Crystal, Symmetry, Case, Functional, Remark, Result
triclinic MgCdSi2Sb3P, P1, -, DFT-HSE06, doubtful: it includes the strain energy of another functional's geometry, mixing energy relative to MgCdSi2P4 and MgCdSi2Sb4 in the I-4 structure 24.19 meV per atom
Y3PSe2, P-3m1, on the lattice of Y3PS2, DFT-r2SCAN, -, "N(E) within ~0.2 eV of E_F 0.361 states/eV per atom; intraband plasma frequency ω_p (isotropic average) 5.781 eV; ω_p (basal plane) 5.762 eV; ħω_p,c 5.819 eV; mean ρ_0 × λ over crystal directions 13.38 10⁻¹⁶ Ω m²; in-plane ρλ product 13.58 10⁻¹⁶ Ω m²"
tetragonal LaZr2Ni, P4/mmm, -, vdW-DF-cx, -, N(E) within ~0.2 eV of E_F 1.300 states/eV per atom; ⟨v_F⟩ 2.555 10⁵ m/s
orthorhombic Co4Al2InGe, Pmmm, -, rVV10, doubtful: it includes the strain energy of another functional's geometry, mixing energy relative to Co4Al3Ge and Co4In3Ge in the Pmmm structure 45.70 meV per atom
Pt2SSe, P-4m2, -1% uniaxial strain along [110], PET-OMAD-S (machine-learned potential), -, E_strained − E_unstrained 0.114 meV per atom; tension-positive uniaxial stress -0.217 GPa
Pt2Mo-type VNi2, Immm, +1.6% biaxial strain in the (010) plane, MEAM (force field), doubtful: it relaxed to a cell whose proportions differ from the given one's by over 8%, E_strained − E_unstrained 9.268 meV per atom; average of the two in-plane principal stresses (tension taken as positive) 7.240 GPa
rhombohedral CaBi2O4, R-3m, same cell size and shape as SrBi2O4, r²SCAN+rVV10, -, mean NN distance 2.153 Å; average distance from the Ca site to its 6 nearest neighbors 2.481 Å
K2HfCl2I4, C2/m, -2.4% uniaxial strain along [001], GW (G0W0 from r²SCAN), -, theoretical direct band gap 4.276 eV
cubic Ca2AuBi, Fm-3m, (001)-plane biaxial strain: -1.5%, SOGGA, -, lowest optical-branch frequency at the BZ center (negative for an imaginary mode) 37.38 1/cm
orthorhombic Mg2PtAg, Pmmm, -, DFT-PBEsol, -, N(E) within ~0.2 eV of E_F 0.288 states/eV per atom; ⟨v_F⟩ 9.448 10⁵ m/s; Hill shear modulus 24.99 GPa; VRH-averaged elastic modulus E 68.88 GPa; intraband plasma frequency ω_p (isotropic average) 7.245 eV; mean ρ_0 × λ over crystal directions 10.04 10⁻¹⁶ Ω m²
tetragonal NbAu4, I4/m, -, WC, -, N(E) within ~0.2 eV of E_F 0.919 states/eV per atom
orthorhombic Fe4ZnGa3Al4, Imm2, -, DFT-PBEsol, -, average distance d_avg from Zn to the 14 nearest atoms 2.713 Å
rhombohedral InAl4NAs4, R3m, -, vdW-DF3-opt1, -, V/N 21.3 Å3/atom
tetragonal HfLiNi, I4mm, -, PET-OMat-S (machine-learned potential), -, heat of formation -0.09 eV per atom
In5P4Sb, Imm2, -3.6% biaxial strain in the (100) plane, DFT-r2SCAN, -, maximum first-shell bond length around indium 2.745 Å; relative change in the (100) interplanar spacing 2.787 %
trigonal Mg2HgZn3Te6, P3m1, same cell size and shape as Cd2HgZn3Te6, DFT-HSE06, -, theoretical electronic band gap 1.36 eV